Computed values

Co₃Ni₂Si₁₀ (cobalt nickel silicide) (R3̄m), nickel-site gold, 25% Au by optB88-vdW -> average DOS within approximately ±0.4 eV of the Fermi level 0.265 states/eV per atom
NbWS₂Se₂ (Pm), selenium-site arsenic (site 4 of 4), 25% As by PBE+D3(BJ) -> average DOS within approximately ±0.4 eV of the Fermi level 0.575 states/eV per atom
Na2Ti2Sb2O (I4/mmm), neutral Na vacancy, 35-atom cell by DFT-PBEsol (remark: doubtful: the average over energy may be far from the value at the Fermi level itself, and can even change the other way) -> average DOS within approximately ±0.4 eV of the Fermi level 0.495 states/eV per atom
pyrite-type PdS₂ (Pa3̄), sulfur-site tellurium, 1 in 16 by RPBE -> average DOS within approximately ±0.4 eV of the Fermi level 0.578 states/eV per atom
Hf₂CSn MAX phase, hafnium-site zirconium, 25% Zr by DFT-PBE -> average DOS within approximately ±0.4 eV of the Fermi level 0.366 states/eV per atom
Hg₂PI (R3m), phosphorus-site selenium, 14.3% Se by DFT-PBE (remark: doubtful) -> average DOS within approximately ±0.4 eV of the Fermi level 0.133 states/eV per atom
PdRuIrNiSi₈ (P2/m) by DFT-PBEsol -> average DOS within approximately ±0.4 eV of the Fermi level 0.284 states/eV per atom, ΔH_mix relative to Ru₂IrNiSi₈ (P2/m) and Pd₂IrNiSi₈ (P2/m) -14.27 meV atom⁻¹
Ti₃W₃Al₂C₄ (titanium tungsten aluminum carbide) (P3̄m1), aluminum-site iron, 16.7% Fe by PW91 -> average DOS within approximately ±0.4 eV of the Fermi level 0.410 states/eV per atom, spin polarization near the Fermi level -6.21 %, total spin moment per cell 3.116 μ_B, largest local spin magnetic moment μ_spin 2.674 μ_B